Crystal, Symmetry, System, Functional, Remark, Result
Pb4Sn3S4Se3, Cm, "As_Se (site 1 of 3), 1 of 9 replaced", r²SCAN, doubtful: it includes the strain energy of another functional's geometry, substitution energy 1.34 eV
Fe5Ni3, R3m, "Mo_Fe (site 2 of 5), dopant: Mo, 5%", r²SCAN, doubtful, "a 2.535 Å; length of lattice vector c 49.88 Å; doped-site bond distance d_avg, averaged over the 12 nearest neighbours 2.543 Å; lattice volume change on a per-atom basis 0.850 %"
MnRuNiGa, F-43m, "(110) surface, 8.3-Å-thick slab", mBEEF, -, computed Eg 0.00 eV
Sr2PtH6, Cmce, "(110) surface, 7.7-Å-thick slab", HSE, -, computed Eg 2.98 eV